{"compound": "Ac2NTe", "space_group": "P4/nmm", "system": "(102) surface", "method": "r2SCAN", "work function [eV]": 2.62}
{"compound": "LuTe₃(001) surface", "space_group": "P-1, #2", "method": "r2SCAN+D4", "work function [eV]": 6.22}
{"compound": "WCo2Zn", "space_group": "Fm-3m", "system": "(111) surface", "method": "r2SCAN", "work function [eV]": 4.76}
{"compound": "Tb5Ag2Sb", "space_group": "Fmmm", "system": "(111) surface", "method": "r2SCAN+rVV10", "work function [eV]": 3.37}
{"compound": "NaIr₃GaAl₂(001) surface", "space_group": "P4/nmm, #129", "method": "r2SCAN+rVV10", "work function [eV]": 2.04}
{"compound": "HfTi₂Si₆(131) surface", "space_group": "Cmcm, #63", "method": "r2SCAN", "work function [eV]": 4.29}
{"compound": "BiFeO₄(100) surface", "space_group": "I4₁md, #109", "method": "r2SCAN+U+rVV10", "work function [eV]": 7.21}
{"compound": "Fe₃Pd(331) surface", "space_group": "Fm-3m, #225", "method": "r2SCAN", "work function [eV]": 4.32}